| compound | system | method | mean bond length of Al (inside a domain) [Å] | mean bond length of Al (at the wall) [Å] | mean bond length of Al (at the moving wall's transition state) [Å] |
|---|---|---|---|---|---|
| 180° DW on (11-20) in wurtzite-type AlN | inversion domain boundary of armchair type, -1% equibiaxial strain ⊥ c | r²SCAN+rVV10 | 1.879 | 1.872 | 1.867 |